C6Al2Cl10N2S4 (space group P-1), +2% uniaxial strain along [001]; DD-r²SCANH; calculated band gap E_g: 2.54 eV
YGe3 (space group Cmcm, no. 63), (100) biaxial strain, ε_∥ = +2%, ε_⊥ = 0; HSE06 hybrid DFT; calculated band gap E_g: 0.00 eV
SrCaTi4O10 (space group P1), on the lattice of SrCaGe4O10; DFT (PBEsol); calculated band gap E_g: 2.84 eV
AuCu2Sn4 (space group R-3m, no. 166); DFT (PBEsol); calculated band gap E_g: 0.00 eV
C10H10F6ClN2P (space group C2/m, no. 12), +3% [100]/[010] shear strain; HSE06+D3 (remark: doubtful: the differences between the cells may be largely numerical noise or rounding); calculated band gap E_g: 5.45 eV
Al4NBi3 (space group Amm2), at 4 GPa; DFT (PBEsol); calculated band gap E_g: 0.00 eV
MgCN2 (space group R-3m), -2% uniaxial strain along [0001]; vdW-DF-cx; calculated band gap E_g: 3.73 eV
PbBr2 (space group Pnma, no. 62), cell parameters taken from PbCl2; evGW@r²SCAN; calculated band gap E_g: 4.27 eV
Co2Pt5Ge3Si5 (space group R3m, no. 160); DFT-LDA; calculated band gap E_g: 0.00 eV
C10H6Ga2F4N4 (space group C2/m, no. 12), under uniaxial strain of -1.5% in the [001] direction; HSE06+D3(BJ); calculated band gap E_g: 4.95 eV
In4TeSe2S (space group P3m1, no. 156); HSE06@PBE; calculated band gap E_g: 0.84 eV
InGaB2As4 (space group Cm), at 10 GPa; r²SCANh; calculated band gap E_g: 0.76 eV